Relaxed structures from a DFT study of these cases, among others:
- the reaction OH(surface) + HBr(g) → Br(surface) + H2O(g) on hydroxylated anatase TiO2(001), with 4.7 terminal OH per nm², after replacing 0.8 OH per nm² by Br
- the reaction OH(surface) + 1/2 Br2(g) → Br(surface) + 1/2 O2(g) + 1/2 H2(g) on hydroxylated anatase TiO2(001), with 4.7 terminal OH per nm², after replacing 0.8 OH per nm² by Br
- the reaction OH(surface) + HBr(g) → Br(surface) + H2O(g) on hydroxylated anatase TiO2(001), with 4.7 terminal OH per nm², after replacing 1.6 OH per nm² by Br
- the reaction OH(surface) + 1/2 Br2(g) → Br(surface) + 1/2 O2(g) + 1/2 H2(g) on hydroxylated anatase TiO2(001), with 4.7 terminal OH per nm², after replacing 1.6 OH per nm² by Br
- the reaction OH(surface) + HBr(g) → Br(surface) + H2O(g) on hydroxylated anatase TiO2(001), with 4.7 terminal OH per nm², after replacing 3.1 OH per nm² by Br
- the reaction OH(surface) + 1/2 Br2(g) → Br(surface) + 1/2 O2(g) + 1/2 H2(g) on hydroxylated anatase TiO2(001), with 4.7 terminal OH per nm², after replacing 3.1 OH per nm² by Br
- the reaction OH(surface) + HBr(g) → Br(surface) + H2O(g) on hydroxylated anatase TiO2(001), with 4.7 terminal OH per nm², after replacing 4.7 OH per nm² by Br
- the reaction OH(surface) + 1/2 Br2(g) → Br(surface) + 1/2 O2(g) + 1/2 H2(g) on hydroxylated anatase TiO2(001), with 4.7 terminal OH per nm², after replacing 4.7 OH per nm² by Br

They can include metastable forms and reference structures, such as a clean host or a free molecule. Learned potentials proposed many of the starting structures, and made any amorphous part.

The surface at one coverage (BrH11O77Ti36), relaxed in r2SCAN+rVV10 with the first 63 atoms held:
125
Lattice="11.3252 0 0 0 11.3252 0 0 0 31" pbc="T T F"
H 8.209 0.358 2
H 1.219 0.565 2.51
H 5.074 3.08 2.616
O 7.602 0.597 2.709
H 11.316 2.146 2.725
O 0.296 0.587 2.818
O 3.492 0.589 2.821
H 3.692 1.567 2.768
H 7.426 2.144 2.76
O 11.254 3.138 2.787
O 4.137 3.077 2.883
O 7.269 3.125 2.881
O 0.017 5.879 3.621
O 3.733 5.895 3.627
O 7.56 5.909 3.598
O 11.28 9.149 3.622
O 3.805 9.166 3.598
O 7.571 9.197 3.658
Ti 11.31 4.165 4.206
Ti 3.755 10.856 4.22
Ti 7.536 10.867 4.233
Ti 3.772 4.221 4.28
Ti 7.527 4.213 4.252
Ti 11.322 10.812 4.269
Ti -0.001 7.499 4.414
Ti 3.772 7.538 4.405
Ti 7.549 7.511 4.417
O 5.666 11.151 4.643
O 1.909 3.917 4.657
O 9.411 4.004 4.693
O 9.453 11.131 4.65
O 5.644 4.198 4.778
O 5.663 7.532 4.775
O 9.434 7.519 4.785
O 1.884 7.566 4.781
O 1.871 10.9 4.752
O 3.765 3.738 6.233
O 7.541 3.722 6.218
O 11.323 3.737 6.187
O 7.551 11.246 6.197
O 11.315 11.25 6.237
O 3.781 11.277 6.204
O 3.774 7.502 6.328
O 7.546 7.479 6.333
O 11.324 7.494 6.337
Ti 1.874 3.714 6.639
Ti 9.431 3.734 6.633
Ti 5.655 11.305 6.639
Ti 9.438 11.298 6.65
Ti 5.659 3.75 6.663
Ti 1.887 7.501 6.727
Ti 5.658 7.518 6.728
Ti 9.437 7.509 6.728
Ti 1.89 11.271 6.658
O 1.876 1.839 7.058
O 5.665 1.846 7.059
O 9.434 1.844 7.06
O 1.883 5.615 7.093
O 5.657 5.631 7.125
O 9.435 5.617 7.103
O 1.894 9.389 7.119
O 5.66 9.404 7.093
O 9.427 9.398 7.096
O 1.941 3.72 8.649
O 1.914 11.293 8.648
O 5.649 11.279 8.612
O 9.399 11.299 8.631
O 5.669 3.737 8.697
O 9.361 3.729 8.659
O 1.819 7.498 8.703
O 5.661 7.516 8.699
O 9.492 7.505 8.7
Ti 9.351 1.868 9.048
Ti 1.959 1.849 9.056
Ti 5.654 1.835 9.06
Ti 1.884 5.601 9.101
Ti 5.671 5.606 9.139
Ti 9.44 5.615 9.115
Ti 1.817 9.406 9.067
Ti 5.655 9.411 9.052
Ti 9.482 9.421 9.057
O 11.309 1.827 9.421
O 3.75 9.4 9.448
O 7.555 9.386 9.443
O 3.79 1.817 9.485
O 7.522 1.786 9.467
O 11.324 5.434 9.49
O 3.769 5.656 9.547
O 11.314 9.512 9.457
O 7.564 5.647 9.594
O 5.666 1.53 10.981
O 1.915 1.806 11.016
O 9.37 1.839 11.033
O 5.652 9.45 10.998
O 1.839 9.462 11.021
O 9.461 9.462 11.005
O 1.838 5.771 11.07
O 5.642 5.799 11.117
O 9.525 5.814 11.103
Ti 11.32 1.828 11.267
Ti 3.741 9.442 11.338
Ti 7.562 9.412 11.343
Ti 7.532 1.43 11.477
Ti 3.789 1.454 11.503
Ti 0.005 5.288 11.487
Ti 3.774 6.068 11.51
Ti 11.309 9.791 11.526
Ti 7.582 6.053 11.57
O 11.311 3.588 11.868
O 11.296 0.18 12.035
O 3.719 7.749 12.065
O 7.569 7.77 12.114
O 3.729 11.091 12.113
O 7.584 11.092 12.094
O 4.009 2.501 12.911
O 7.209 2.511 12.931
H 3.868 3.487 13.022
O 3.629 5.032 13.031
O 7.617 5.054 13.005
O 11.3 8.91 13.038
H 7.551 4.063 13.078
H 6.29 2.483 13.248
H 0.052 8.013 13.421
H 2.856 5.219 13.587
Br 0.239 5.936 13.868

The surface at one coverage (Br2H10O76Ti36), relaxed in r2SCAN+rVV10 with the first 63 atoms held:
124
Lattice="11.3252 0 0 0 11.3252 0 0 0 31" pbc="T T F"
H 8.209 0.358 2
H 1.219 0.565 2.51
H 5.074 3.08 2.616
O 7.602 0.597 2.709
H 11.316 2.146 2.725
O 0.296 0.587 2.818
O 3.492 0.589 2.821
H 3.692 1.567 2.768
H 7.426 2.144 2.76
O 11.254 3.138 2.787
O 4.137 3.077 2.883
O 7.269 3.125 2.881
O 0.017 5.879 3.621
O 3.733 5.895 3.627
O 7.56 5.909 3.598
O 11.28 9.149 3.622
O 3.805 9.166 3.598
O 7.571 9.197 3.658
Ti 11.31 4.165 4.206
Ti 3.755 10.856 4.22
Ti 7.536 10.867 4.233
Ti 3.772 4.221 4.28
Ti 7.527 4.213 4.252
Ti 11.322 10.812 4.269
Ti -0.001 7.499 4.414
Ti 3.772 7.538 4.405
Ti 7.549 7.511 4.417
O 5.666 11.151 4.643
O 1.909 3.917 4.657
O 9.411 4.004 4.693
O 9.453 11.131 4.65
O 5.644 4.198 4.778
O 5.663 7.532 4.775
O 9.434 7.519 4.785
O 1.884 7.566 4.781
O 1.871 10.9 4.752
O 3.765 3.738 6.233
O 7.541 3.722 6.218
O 11.323 3.737 6.187
O 7.551 11.246 6.197
O 11.315 11.25 6.237
O 3.781 11.277 6.204
O 3.774 7.502 6.328
O 7.546 7.479 6.333
O 11.324 7.494 6.337
Ti 1.874 3.714 6.639
Ti 9.431 3.734 6.633
Ti 5.655 11.305 6.639
Ti 9.438 11.298 6.65
Ti 5.659 3.75 6.663
Ti 1.887 7.501 6.727
Ti 5.658 7.518 6.728
Ti 9.437 7.509 6.728
Ti 1.89 11.271 6.658
O 1.876 1.839 7.058
O 5.665 1.846 7.059
O 9.434 1.844 7.06
O 1.883 5.615 7.093
O 5.657 5.631 7.125
O 9.435 5.617 7.103
O 1.894 9.389 7.119
O 5.66 9.404 7.093
O 9.427 9.398 7.096
O 1.884 3.728 8.638
O 5.621 11.296 8.624
O 9.498 11.291 8.646
O 5.721 3.725 8.679
O 9.36 3.73 8.661
O 1.891 7.492 8.7
O 5.653 7.531 8.698
O 9.42 7.508 8.688
O 1.843 11.292 8.664
Ti 1.827 1.847 9.062
Ti 5.717 1.841 9.077
Ti 9.437 1.847 9.085
Ti 1.965 5.597 9.086
Ti 5.652 5.608 9.096
Ti 9.357 5.595 9.081
Ti 1.829 9.41 9.073
Ti 5.639 9.424 9.054
Ti 9.488 9.408 9.065
O 3.762 1.893 9.441
O 3.746 9.384 9.443
O 7.547 9.462 9.446
O 7.559 1.762 9.51
O 11.313 1.967 9.472
O 3.794 5.594 9.483
O 11.309 5.614 9.478
O 7.528 5.707 9.505
O 11.324 9.329 9.485
O 5.652 1.668 11.028
O 1.852 1.797 11.044
O 9.465 1.773 11.04
O 9.452 9.322 11.015
O 1.864 9.42 11.046
O 5.627 9.485 11.013
O 1.92 5.569 11.061
O 9.377 5.638 11.074
O 5.669 5.67 11.075
Ti 3.772 2.013 11.314
Ti 0.003 5.625 11.328
Ti 3.742 9.194 11.335
Ti 7.555 9.423 11.334
Ti 7.568 1.454 11.526
Ti 11.313 2.197 11.505
Ti 7.542 6.024 11.521
Ti 11.32 9.025 11.533
Ti 3.813 5.608 11.582
O 3.811 3.68 11.73
O 3.745 7.526 11.753
O 11.268 3.876 12.006
O 0.018 7.302 12.045
O 7.486 7.715 12.04
O 7.606 11.072 12.098
O 7.57 2.475 12.948
O 11.304 9.988 12.996
Br 3.71 11.257 12.959
O 0.002 1.255 13.096
H 7.55 3.469 13.066
O 7.421 5.042 13.076
H 0.011 10.973 13.137
H 6.609 5.202 13.593
H 10.871 1.622 13.861
Br 4.116 5.586 14.028

The surface at one coverage (Br4H8O74Ti36), relaxed in r2SCAN+rVV10 with the first 63 atoms held:
122
Lattice="11.3252 0 0 0 11.3252 0 0 0 31" pbc="T T F"
H 8.209 0.358 2
H 1.219 0.565 2.51
H 5.074 3.08 2.616
O 7.602 0.597 2.709
H 11.316 2.146 2.725
O 0.296 0.587 2.818
O 3.492 0.589 2.821
H 3.692 1.567 2.768
H 7.426 2.144 2.76
O 11.254 3.138 2.787
O 4.137 3.077 2.883
O 7.269 3.125 2.881
O 0.017 5.879 3.621
O 3.733 5.895 3.627
O 7.56 5.909 3.598
O 11.28 9.149 3.622
O 3.805 9.166 3.598
O 7.571 9.197 3.658
Ti 11.31 4.165 4.206
Ti 3.755 10.856 4.22
Ti 7.536 10.867 4.233
Ti 3.772 4.221 4.28
Ti 7.527 4.213 4.252
Ti 11.322 10.812 4.269
Ti -0.001 7.499 4.414
Ti 3.772 7.538 4.405
Ti 7.549 7.511 4.417
O 5.666 11.151 4.643
O 1.909 3.917 4.657
O 9.411 4.004 4.693
O 9.453 11.131 4.65
O 5.644 4.198 4.778
O 5.663 7.532 4.775
O 9.434 7.519 4.785
O 1.884 7.566 4.781
O 1.871 10.9 4.752
O 3.765 3.738 6.233
O 7.541 3.722 6.218
O 11.323 3.737 6.187
O 7.551 11.246 6.197
O 11.315 11.25 6.237
O 3.781 11.277 6.204
O 3.774 7.502 6.328
O 7.546 7.479 6.333
O 11.324 7.494 6.337
Ti 1.874 3.714 6.639
Ti 9.431 3.734 6.633
Ti 5.655 11.305 6.639
Ti 9.438 11.298 6.65
Ti 5.659 3.75 6.663
Ti 1.887 7.501 6.727
Ti 5.658 7.518 6.728
Ti 9.437 7.509 6.728
Ti 1.89 11.271 6.658
O 1.876 1.839 7.058
O 5.665 1.846 7.059
O 9.434 1.844 7.06
O 1.883 5.615 7.093
O 5.657 5.631 7.125
O 9.435 5.617 7.103
O 1.894 9.389 7.119
O 5.66 9.404 7.093
O 9.427 9.398 7.096
O 1.899 3.72 8.635
O 5.655 11.297 8.639
O 9.432 11.285 8.64
O 5.707 3.729 8.669
O 9.365 3.725 8.665
O 1.861 7.492 8.696
O 5.66 7.52 8.698
O 9.469 7.514 8.685
O 1.889 11.295 8.669
Ti 1.806 1.846 9.084
Ti 9.433 1.849 9.084
Ti 5.711 1.852 9.073
Ti 1.886 5.592 9.056
Ti 5.713 5.611 9.084
Ti 9.386 5.603 9.075
Ti 1.953 9.403 9.08
Ti 5.587 9.422 9.073
Ti 9.452 9.41 9.06
O 11.314 5.541 9.441
O 3.768 9.406 9.445
O 3.776 1.842 9.464
O 7.546 1.755 9.501
O 11.297 1.861 9.472
O 3.783 5.62 9.452
O 7.553 5.689 9.508
O 0.017 9.45 9.455
O 7.546 9.397 9.465
O 9.418 1.77 11.05
O 1.881 5.606 11.032
O 9.444 5.783 11.035
O 5.625 9.434 11.04
O 9.466 9.35 11.029
O 1.855 1.943 11.054
O 5.684 1.866 11.074
O 5.675 5.61 11.051
O 1.906 9.313 11.063
Ti 3.751 1.669 11.323
Ti 11.305 5.433 11.336
Ti 3.794 5.819 11.341
Ti 7.536 9.384 11.342
Ti 0.029 9.594 11.342
Ti 7.532 1.457 11.514
Ti 7.551 6.009 11.547
Ti 11.273 1.849 11.581
Ti 3.776 9.402 11.625
O 3.715 11.32 11.704
O 11.251 3.769 11.754
O 3.793 7.48 11.753
O 0.07 11.265 11.751
O 7.569 11.097 12.044
O 7.506 7.723 12.085
Br 3.785 3.754 12.954
O 7.569 5.025 12.989
Br 0.039 7.509 12.964
O 7.668 2.447 13.054
H 7.546 4.034 13.104
H 8.455 2.263 13.6
Br 10.939 1.844 14.016
Br 3.817 9.433 14.026

The surface at one coverage (Br6H6O72Ti36), relaxed in r2SCAN+rVV10 with the first 63 atoms held:
120
Lattice="11.3252 0 0 0 11.3252 0 0 0 31" pbc="T T F"
H 8.209 0.358 2
H 1.219 0.565 2.51
H 5.074 3.08 2.616
O 7.602 0.597 2.709
H 11.316 2.146 2.725
O 0.296 0.587 2.818
O 3.492 0.589 2.821
H 3.692 1.567 2.768
H 7.426 2.144 2.76
O 11.254 3.138 2.787
O 4.137 3.077 2.883
O 7.269 3.125 2.881
O 0.017 5.879 3.621
O 3.733 5.895 3.627
O 7.56 5.909 3.598
O 11.28 9.149 3.622
O 3.805 9.166 3.598
O 7.571 9.197 3.658
Ti 11.31 4.165 4.206
Ti 3.755 10.856 4.22
Ti 7.536 10.867 4.233
Ti 3.772 4.221 4.28
Ti 7.527 4.213 4.252
Ti 11.322 10.812 4.269
Ti -0.001 7.499 4.414
Ti 3.772 7.538 4.405
Ti 7.549 7.511 4.417
O 5.666 11.151 4.643
O 1.909 3.917 4.657
O 9.411 4.004 4.693
O 9.453 11.131 4.65
O 5.644 4.198 4.778
O 5.663 7.532 4.775
O 9.434 7.519 4.785
O 1.884 7.566 4.781
O 1.871 10.9 4.752
O 3.765 3.738 6.233
O 7.541 3.722 6.218
O 11.323 3.737 6.187
O 7.551 11.246 6.197
O 11.315 11.25 6.237
O 3.781 11.277 6.204
O 3.774 7.502 6.328
O 7.546 7.479 6.333
O 11.324 7.494 6.337
Ti 1.874 3.714 6.639
Ti 9.431 3.734 6.633
Ti 5.655 11.305 6.639
Ti 9.438 11.298 6.65
Ti 5.659 3.75 6.663
Ti 1.887 7.501 6.727
Ti 5.658 7.518 6.728
Ti 9.437 7.509 6.728
Ti 1.89 11.271 6.658
O 1.876 1.839 7.058
O 5.665 1.846 7.059
O 9.434 1.844 7.06
O 1.883 5.615 7.093
O 5.657 5.631 7.125
O 9.435 5.617 7.103
O 1.894 9.389 7.119
O 5.66 9.404 7.093
O 9.427 9.398 7.096
O 1.874 3.722 8.647
O 9.412 3.731 8.644
O 5.634 11.3 8.634
O 9.433 11.291 8.648
O 5.679 3.728 8.657
O 1.868 7.504 8.695
O 5.655 7.521 8.707
O 9.448 7.504 8.693
O 1.907 11.281 8.654
Ti 1.816 1.837 9.064
Ti 5.658 1.851 9.051
Ti 9.499 1.856 9.064
Ti 1.947 5.601 9.077
Ti 5.589 5.611 9.089
Ti 9.431 5.6 9.067
Ti 1.884 9.404 9.074
Ti 5.723 9.425 9.079
Ti 9.365 9.408 9.077
O 7.554 1.813 9.446
O 11.32 1.841 9.438
O 3.762 1.879 9.445
O 0.001 5.58 9.462
O 3.768 5.603 9.459
O 7.536 5.64 9.467
O 3.778 9.383 9.468
O 7.545 9.419 9.452
O 11.313 9.434 9.463
O 1.862 1.743 11.039
O 5.658 1.844 11.029
O 9.454 1.951 11.039
O 5.638 5.518 11.072
O 9.431 5.609 11.055
O 1.901 5.712 11.06
O 9.411 9.307 11.059
O 1.883 9.4 11.062
O 5.678 9.514 11.06
Ti 7.57 1.663 11.33
Ti 3.747 2.032 11.328
Ti 0.017 5.43 11.343
Ti 7.52 5.811 11.345
Ti 3.796 9.211 11.346
Ti 11.296 9.585 11.344
Ti 11.32 1.846 11.617
Ti 3.765 5.62 11.633
Ti 7.546 9.402 11.63
O 7.625 0 11.737
O 3.697 3.695 11.734
O 0.072 3.762 11.734
O 3.852 7.54 11.728
O 7.471 7.483 11.725
O 11.245 11.254 11.732
Br 7.543 3.724 12.964
Br 11.313 7.507 12.965
Br 3.769 11.296 12.964
Br 11.319 1.847 14.017
Br 3.743 5.624 14.029
Br 7.541 9.392 14.026
